First-principles data

formula & symmetry & system & functional & remark & ¹⁷O A$_{iso}$ [MHz] & uniaxial hyperfine constant b of the oxygen-17 nucleus (A∥ = a + 2b) [MHz] & ¹⁷O C$_Q$ [MHz] & integrated spin magnetization in the atom's Voronoi volume [electrons] \\
\hline
polar orthorhombic HfO$_2$ & Pca2$_1$ & N$_{\mathrm{O}}$-Al$_{\mathrm{Hf}}$ associate, charge -1, spin 1/2, on the O site with 3 Hf at a mean 2.10 Å, about C1 symmetry, nucleus: O with 4 Hf at 2.12 to 2.27 Å, 2.91 Å from the atom with the most spin & DD-PBE0 on HSE06 geometries & the electron may be partly the host's own & -5.77 & -3.16 & -1.10 & 0.019 \\
alpha-Al$_2$O$_3$ & - & La$_{\mathrm{Al}}$-Ge$_{\mathrm{Al}}$ associate, charge 0, spin 1/2, about C1 symmetry, nucleus: O with 3 Al at 1.84 to 1.98 Å, 1 Ge at 2.15 Å and 1 La at 2.82 Å, 2.15 Å from the atom with the most spin & PBEsol on HSE06 geometries & this charge is never the stable one & -123 & -20.6 & 1.58 & 0.134 \\